Computed values

Mn3Fe3SnGe (space group P-6m2, no. 187), P = 5 GPa; PBEsol; unit cell dimension a: 5.183 angstrom; lattice parameter c: 4.124 angstrom; volumetric mass density: 9.064 g/cm³; average nearest-neighbor distance ⟨dNN⟩: 2.471 angstrom; shortest Ge–X distance (X in the first shell): 2.581 angstrom; longest Ge–neighbour distance in the first coordination sphere: 2.594 angstrom
Sr2CuTl2O6 (space group Cmce, no. 64); MACE-MPA-0 (machine-learned potential) (remark: without LO-TO splitting); highest Γ-point phonon frequency: 577 1/cm
YGa2AlAs4 (space group Pm, no. 6); PBEsol; V/N: 25.3 Å³/atom
KNi2Se2 (space group I4/mmm, no. 139), biaxially strained by +2% in the (001) plane; PBEsol; strain component in the direction normal to (001): -2.805 %
Ni2AlFe (space group P4/mmm, no. 123); r2SCAN; D(E) averaged from about 0.2 eV below to about 0.2 eV above EF: 0.624 states/eV per atom; mean Fermi velocity ⟨vF⟩: 3.749 10⁵ m/s; spin polarization around the Fermi energy: -48.97 %; max. atomic spin moment ms: 3.089 μ_B
SnGe2SiO8 (space group Cmm2, no. 35); PBEsol; directional harmonic mean hole mass ⟨1/mh*⟩⁻¹: 1.404 m_0
rock-salt YBi (space group Fm-3m, no. 225); LDA; D(E) averaged from about 0.2 eV below to about 0.2 eV above EF: 0.146 states/eV per atom; GH: 37.04 GPa; E_VRH: 93.03 GPa; elastic tensor component C11: 157.8 GPa; elastic tensor component C12: 16.35 GPa; elastic tensor component C44: 23.29 GPa
Nb3WO8 (space group Cmmm, no. 65), P = 9 GPa; r2SCAN; V/N: 11.3 Å³/atom